Simulation summary

According to r²SCAN, an In atom (bonded to 5 O and 1 H; to 6 O without the defect; 2.19 Å from the defect) at an O vacancy holding two H (charge 0; as two H on metals; the missing O was bonded to 1 In and 2 Ga; nearest metals Ga at 1.6 Å, In at 2.2 Å, Ga at 2.5 Å, Zn at 2.9 Å and Ga at 3.6 Å) in underdense amorphous InGaZnO4 of density 5.53 g/cm³ (remark: such values missed their lab check, which had only other elements; a learned potential made the glass) has an indium-115 quadrupolar coupling C_Q of 291 MHz and an asymmetry parameter η of the electric field gradient tensor of 0.84.